ZrPt2Si2(100) surface (#129), film 7.8 angstroms in thickness by HSE → calculated VBM–CBM gap 0.00 eV
Ti4C2GeSn (#187) by PET-OMat-S (machine-learned potential) → lowest optical-branch frequency at the BZ center (negative for an imaginary mode) 84.38 cm⁻¹
Ta2O5 (tantalum pentoxide) (#65), Ta-site Sb, 1-in-8 replacement by r²SCAN → cell parameter a 3.844 Å, b-axis lattice constant 13.02 Å, lattice constant c 3.848 Å, mean dopant-site bond length (CN = 6) 1.977 Å, change in average atomic volume -0.181 %
BaAl2Si2 (I4/mmm), neutral Si vacancy, 25-atom cell by OFR2 → density of states within about 0.4 eV of the Fermi energy 0.327 states/eV per atom
K2MgGeSe4 (#121) by r²SCAN → average volume per atom 27.1 Å3/atom
stannite Cu2HgGeTe4 (I-42m), (100) surface, 6.1 Å film by LDA → calculated direct band gap 0.511 eV
BaCa2LaAg4 (#166) by r²SCAN → density of states within about 0.4 eV of the Fermi energy 0.683 states/eV per atom
Zn4Ga6Al5In (#12) by GGA-PBEsol → density of states within about 0.4 eV of the Fermi energy 0.359 states/eV per atom, excess enthalpy over a mechanical mixture of Immm Zn2Ga3Al3 and Immm Zn2Ga3In3 18.79 meV/atom
double perovskite Sr2CoOsO6(100) surface (#87), film 5.5 angstroms in thickness by HSE → maximum local spin moment 2.854 μB
MoW2Pt6Cu3 (#65) by r²SCAN → average volume per atom 14.3 Å3/atom
Mn3AuN (#221) by r²SCAN (remark: not the ground state) → cell parameter a 4.019 Å [measured: a = 4.024 Å (Mn4N type, 298 K)]
Rb2ZrCl2I4(001) surface (#12), film 12.8 angstroms in thickness by MS0 (remark: doubtful: it includes the strain energy of another functional's geometry) → specific surface energy 0.05 J/m2
YScInN3 (#59) by GGA-PBEsol → Debye temperature derived from elastic moduli 589.9 K
RhSbSe4, sheet by HISS → calculated largest spacing between adjacent energy levels near the Fermi level 1.327 eV, calculated energy gap between occupied and unoccupied states 1.327 eV
Ba2Zn (#139) by r²SCAN → E_f -0.15 eV/atom
In7N2PAs4 (#44), neutral N vacancy defect (site 1 of 2), supercell size: 28 atoms by GAM → calculated energy gap between occupied and unoccupied states 0.000 eV